DFT results

HSE06 gives V_O defect in the interface region of a-Al2O3 on a-In3GaZn2O8 (d = 1.2 Å from interface 1 into a-Al2O3, local coordination 3 × Al) (remark: one site in one model; one charge is only metastable; this method missed its lab check) a (+1/0) charge transition level above the a-In3GaZn2O8 VBM of 2.87 eV, a thermodynamic transition level (+1/0), energy below the conduction band minimum of amorphous In3GaZn2O8 of -0.61 eV, a (+1/0) charge transition level above the a-Al2O3 VBM of 2.76 eV and a thermodynamic transition level (+1/0), energy below the conduction band minimum of amorphous Al2O3 of 2.68 eV. TASK predicts that hydrogen interstitial close to the amorphous HfO2/amorphous In3GaZn2O8 interface (z = 0.1 Å into a-HfO2 (z = 0 at interface 2), nearest bonded atoms 1 O at q = +1, 1 Hf and 1 In at q = -1) (remark: one site in one model; a metastable level in HSE06; its depth differs with its charge; the same calculation in HSE06 missed its lab check) has a (0/-1) charge transition level above the a-In3GaZn2O8 VBM of 0.41 eV.